Calculated properties

gaseous Ti(NH2)(NMe2) (name: amido(dimethylamido)titanium) was studied in r2SCAN-D4//ωB97X-D3(BJ) (remark: the singlet is spin-contaminated, so the true gap is probably about twice this; a structure keeps a stray imaginary mode), where its relative electronic energy of the singlet (triplet = 0) equals 0.35 eV.

Within r2SCAN, germanium on the zinc site near the interface of a-Al2O3 on a-InGaZn4O7 (d_int = 2.3 Å (in a-InGaZn4O7, from interface #1)) (remark: one site in one model; shallow levels aren't counted) is found to have a thermodynamically stable charge state for all Fermi levels in the gap of amorphous InGaZn4O7 of 2 e.

Within optB88-vdW//rev-vdW-DF2, NH3* + F* -> NH2* + HF* on Cu (111) (remark: not checked against measurements) is found to have a ΔEr (each adsorbed species calculated separately) of 0.82 eV.

An inhibitor layer of trimethoxy(phenyl)silane (bound by SiPh(OMe)3 + H* → SiC8H11O2* + CH4O) on amorphous SiO2 with 4.1 OH per nm² (1.45 nm² cell, 0.7 molecules per nm²) was studied in r2SCAN+rVV10 (remark: one patch of a glass that a learned potential made; the slab has a lower form; this layer may not form), where its highest occupied level of the slab relative to vacuum equals -6.70 eV and its conduction-band edge of the slab with respect to the vacuum level equals -1.63 eV.